Simulation summary

1. Hf<sub>3</sub>NbC<sub>2</sub>Si<sub>2</sub> (space group P-3m1, #164), P-3m1 order with 0% unlike pairs: r²SCAN E<sub>f</sub> -0.83 eV/atom
2. CsGeBiCl<sub>6</sub> (space group P312, #149): mBEEF E<sub>f</sub> -1.32 eV/atom
3. Ag<sub>3</sub>Sn<sub>2</sub> (space group C2/m, #12): HSE E<sub>f</sub> 0.12 eV/atom
4. MnCr2SiSe6 (space group R3): r²SCAN E<sub>f</sub> -0.65 eV/atom
5. Sr<sub>2</sub>AgCuS<sub>2</sub>F<sub>2</sub> (space group P-4m2, #115): HSE E<sub>f</sub> -2.18 eV/atom
6. ZrRh<sub>2</sub>Ga (space group Fm-3m, #225): RPA@r2SCAN (remark: doubtful: it includes the strain energy of another functional's geometry) E<sub>f</sub> -0.89 eV/atom
7. SnAl<sub>2</sub>O<sub>4</sub> (space group Cmcm, #63): r²SCAN E<sub>f</sub> -2.42 eV/atom
8. NbMoTe<sub>4</sub>, sheet: LDA (remark: doubtful: it includes the strain energy of another functional's geometry) E<sub>f</sub> -0.27 eV/atom
9. LuInTe<sub>3</sub> (space group Cmc2<sub>1</sub>, #36): BLYP+D3(BJ) (remark: doubtful: it includes the strain energy of another functional's geometry) E<sub>f</sub> -0.80 eV/atom
10. Rb2ZnCdAs2 (space group P-4m2): PET-OMat-S (machine-learned potential) E<sub>f</sub> -0.38 eV/atom
11. xenon(II) fluoride (space group Fm-3m, #225): r2SCAN+D3(BJ) (remark: doubtful: a missing or small moment may come from starting with too little spin, or none) E<sub>f</sub> 0.28 eV/atom [measured: XeF2 (solid, I4/mmm): formation enthalpy = -39.2 kcal/mol, or -0.567 eV/atom (298 K)]
12. zinc tin trioxide (space group Amm2, #38): LDA E<sub>f</sub> -1.48 eV/atom
13. MoW<sub>3</sub>S<sub>7</sub>Se (space group P3m1, #156): rev-vdW-DF2 E<sub>f</sub> -0.93 eV/atom
14. CoPt4Fe3 (space group I4/mmm): MACE-MPA-0 (machine-learned potential) (remark: not the ground state) E<sub>f</sub> -0.21 eV/atom
15. potassium hexafluorobromate(V) (space group R-3m, #166): LDA (remark: doubtful: it includes the strain energy of another functional's geometry) E<sub>f</sub> -1.79 eV/atom
16. Sn<sub>6</sub>Te<sub>5</sub>Se (space group C2/m, #12): r2SCAN+SOC E<sub>f</sub> -0.27 eV/atom
17. HfVO<sub>4</sub> (space group P4/nmm, #129): r²SCAN E<sub>f</sub> -3.05 eV/atom
18. AuInO<sub>2</sub> (space group R-3m, #166): GGA-PBEsol E<sub>f</sub> -1.04 eV/atom
19. HMgOF (space group Pmn2<sub>1</sub>, #31): r2SCAN-L (remark: doubtful: it includes the strain energy of another functional's geometry) E<sub>f</sub> -2.54 eV/atom
20. Cs<sub>3</sub>H<sub>2</sub>F (space group Cmmm, #65): WC E<sub>f</sub> -1.22 eV/atom
21. Hf<sub>2</sub>ZrSe<sub>5</sub>Te (space group P3m1, #156): MACE-MPA-0 (machine-learned potential) (remark: doubtful: it includes the strain energy of another functional's geometry) E<sub>f</sub> -1.26 eV/atom
22. CoNi (space group Pnma): HSE (remark: doubtful: the cell isn't fully relaxed) E<sub>f</sub> -0.09 eV/atom
23. C<sub>14</sub>H<sub>18</sub>Cu<sub>2</sub>Cl<sub>4</sub>N<sub>2</sub> (space group C2/m, #12): rVV10 E<sub>f</sub> -0.22 eV/atom
24. LaY<sub>2</sub>O<sub>4</sub>I (space group P4/mmm, #123): BEEF-vdW E<sub>f</sub> -3.26 eV/atom
25. Ir<sub>2</sub>Sb<sub>5</sub>O<sub>12</sub> (space group C2/m, #12): r²SCAN (remark: doubtful: it includes the strain energy of another functional's geometry) E<sub>f</sub> -1.13 eV/atom
26. MgRh2Zn3Si2 (space group P3m1): LDA (remark: doubtful: it includes the strain energy of another functional's geometry) E<sub>f</sub> -0.47 eV/atom
27. CuClI (space group P-1, #2), P-1 order with 62% unlike pairs: r²SCAN (remark: doubtful: it includes the strain energy of another functional's geometry) E<sub>f</sub> -0.48 eV/atom
28. MnFe<sub>2</sub>MgN (space group P4/mmm, #123): GGA-PBEsol E<sub>f</sub> -0.21 eV/atom
29. ZrTiSnS<sub>6</sub> (space group R-3, #148), R-3 order with 0% unlike pairs: LDA (remark: doubtful: it includes the strain energy of another functional's geometry) E<sub>f</sub> -1.30 eV/atom
30. BaGa<sub>2</sub>B<sub>2</sub>Se<sub>7</sub> (space group R32, #155): MACE-MPA-0 (machine-learned potential) E<sub>f</sub> -0.50 eV/atom
31. AgGa<sub>2</sub>PSe<sub>2</sub> (space group I-4m2, #119): LDA E<sub>f</sub> -0.37 eV/atom
32. CdAlBr<sub>5</sub> (space group Immm, #71): PET-MAD-S 1.6 (machine-learned potential) E<sub>f</sub> -1.05 eV/atom